First-principles data

crystal	space group	system	method	remark	result
Y3Ru2In	P4/mmm, tetragonal	-	r2SCAN meta-GGA	-	unit cell dimension a 3.468 angstrom; unit-cell parameter c 10.93 angstrom; mass per unit volume 7.374 g/cm3; nearest-neighbor distance averaged over all atoms 2.989 angstrom; minimum distance between any two atoms 2.917 angstrom
Hf3AuN	R-3m, rhombohedral	phosphorus substitutional on nitrogen (P_N), 1 in 7	DFT (PBEsol)	-	electronic DOS in a window of about ±0.4 eV centered on the Fermi energy 0.554 states/eV per atom
Ti2V2CN3	R-3m, rhombohedral	-	DFT (PBEsol)	-	atomic volume 9.0 Å3/atom
monoclinic wolframite-type copper tungstate(010) surface	-	11.0 Å film	r2SCAN meta-GGA	not the ground state	surface energy σ 0.95 J/m²
MoPd9Ag2	P4/mmm, tetragonal	cadmium substitutional on silver (Cd_Ag), 1 in 4	HSE06 hybrid DFT	-	electronic DOS in a window of about ±0.4 eV centered on the Fermi energy 0.576 states/eV per atom
HfZr2Rh2NiAl3(010) surface	Amm2, orthorhombic	12.1 Å film	r²SCAN+rVV10	-	electron work function 3.87 eV
CaCoNi2Ga4	R-3m, rhombohedral	-	DFT (PBEsol)	-	electronic DOS in a window of about ±0.2 eV centered on the Fermi energy 0.548 states/eV per atom; isotropic shear modulus μ (Hill approximation) 41.55 GPa; polycrystalline Young's modulus (Hill) 108.1 GPa; C11 206.7 GPa; C12 86.61 GPa; C13 43.45 GPa
Ba2ScPd4Sb3	P-4m2, tetragonal	neutral antimony vacancy (V_Sb) (4-fold site), 30-atom cell, from the pure elements	r²SCAN+SOC	doubtful: it includes the strain energy of another functional's geometry	E_f 4.02 eV
Pt3Pd5	R-3m, rhombohedral	nickel substitutional on palladium (Ni_Pd) (site 3 of 3), 1 in 20	WC	doubtful: it includes the strain energy of another functional's geometry	substitutional energy 0.13 eV
Ga6AlAs5Sb2	I-4m2, tetragonal	neutral antisite arsenic on the antimony sublattice (As_Sb), 28-atom cell	BEEF-vdW	-	calculated largest energy gap near the Fermi level 0.244 eV; calculated energy gap between occupied and unoccupied states 0.244 eV
Hf2FeIr	P4/mmm	Ru substituting for Fe, 1 in 8	r²SCAN+rVV10	-	electronic DOS in a window of about ±0.4 eV centered on the Fermi energy 0.544 states/eV per atom; electron spin polarization in an energy window around E_F 18.52 %; net μ_spin per cell 6.584 Bohr magnetons; maximum site-projected spin moment 1.763 Bohr magnetons
Mg2NiCu	Fm-3m	(110) surface, 4.3 Å film	optPBE-vdW	-	electronic DOS in a window of about ±0.2 eV centered on the Fermi energy 0.588 states/eV per atom
V3WMn4	Pmmm	-	PET-OMat-S (machine-learned potential)	-	atomic volume 12.3 Å3/atom
magnesium metavanadate (MgV2O6)	C2/m, monoclinic	-	DFT-LDA	-	calculated largest energy gap near the Fermi level 2.444 eV; calculated energy gap between occupied and unoccupied states 2.444 eV
Y4Cu3Zn	P4/mmm, tetragonal	-	r2SCAN meta-GGA	-	atomic volume 21.2 Å3/atom
Ir4Rh5	I4/mmm, tetragonal	neutral oxygen in an interstitial position (O_i), 27-atom cell	DFT (PBEsol)	-	electronic DOS in a window of about ±0.4 eV centered on the Fermi energy 1.216 states/eV per atom
rutile-type ruthenium dioxide	-	hydrogen substitutional on oxygen (H_O), 1 in 16	r2SCAN meta-GGA	-	substitutional energy 2.63 eV
IrPt2Ni3Al6	P4mm, tetragonal	neutral platinum vacancy (V_Pt) (next to 8 Al, 1 Ni and 5 Pt), 48-atom cell	DFT-LDA	doubtful: a reported test of magnetic order or of stability may not show what is said of it	electronic DOS in a window of about ±0.4 eV centered on the Fermi energy 0.369 states/eV per atom
Al4SnSiSe2	I-4, tetragonal	-	WC	-	atomic volume 25.4 Å3/atom
Cr3Fe	R-3m	-	r2SCAN meta-GGA	-	C12 148.6 GPa; C13 154.2 GPa; C33 421.3 GPa; C44 112.7 GPa; maximum site-projected spin moment 2.466 Bohr magnetons; Poisson's ratio from the Hill-averaged bulk and shear moduli 0.284
Li4CuNBr2	Immm	-	DFT (PBEsol)	-	Debye temperature Θ_D from the average sound velocity 320.7 K
HfVS2Te2	P2/m, monoclinic	nanosheet, 2 layers	DFT-LDA	-	electronic DOS in a window of about ±0.2 eV centered on the Fermi energy 0.679 states/eV per atom; electron spin polarization in an energy window around E_F 57.55 %; maximum site-projected spin moment 1.056 Bohr magnetons
TaNb7N12	Pm, monoclinic	-	DFT (PBEsol)	doubtful: the cells may differ in a second way, such as a distortion that only some of them made, so their differences needn't come from the stated change	electronic DOS in a window of about ±0.4 eV centered on the Fermi energy 0.281 states/eV per atom; enthalpy of mixing ΔH_mix from the Pnma end members Ta2N3 and Nb2N3 -0.571 meV atom⁻¹
Fe7Co(11-20) surface	P-6m2, hexagonal	4.9 Å film	HSE06 hybrid DFT	doubtful: it includes the strain energy of another functional's geometry	surface energy σ 3.53 J/m²
Sr2Ca3LaTe6	C2/m, monoclinic	neutral tellurium vacancy (V_Te) (next to 3 Ca and 3 Sr), 36-atom cell	DFT (PBEsol)	-	electronic DOS in a window of about ±0.4 eV centered on the Fermi energy 0.335 states/eV per atom
Al3B2As5	I-4m2	-	r2SCAN meta-GGA	-	atomic volume 19.0 Å3/atom
Pt3In4	R-3m, rhombohedral	neutral antisite indium on the platinum sublattice (In_Pt) (next to 6 In and 2 Pt), 28-atom cell	HSE06 hybrid DFT	-	electronic DOS in a window of about ±0.4 eV centered on the Fermi energy 0.349 states/eV per atom
Fr3CsCuBr3	Amm2, orthorhombic	-	r2SCAN meta-GGA	-	isotropic shear modulus μ (Hill approximation) 4.54 GPa; polycrystalline Young's modulus (Hill) 11.84 GPa; enthalpy of mixing ΔH_mix from the Cmmm end members Fr4CuBr3 and Cs4CuBr3 0.879 meV atom⁻¹; Poisson's ratio from the Hill-averaged bulk and shear moduli 0.304; longitudinal sound velocity v_l (polycrystalline) 1.900 km s⁻¹; transverse sound velocity v_t of the polycrystalline aggregate 1.008 km s⁻¹
KNaZnSe2	C2/c, monoclinic	-	PET-OMat-S (machine-learned potential)	-	atomic volume 29.0 Å3/atom
InAl2AsSb2(010) surface	Imm2, orthorhombic	12.9 Å film	r2SCAN meta-GGA	-	calculated bandgap 1.00 eV
scheelite strontium tungstate	I4_1/a, tetragonal	-	r2SCAN meta-GGA	-	atomic volume 14.8 Å3/atom
Nb2PdSi2	P4/mbm	(100) surface, 15.9 Å film	r2SCAN meta-GGA	-	surface energy σ 2.47 J/m²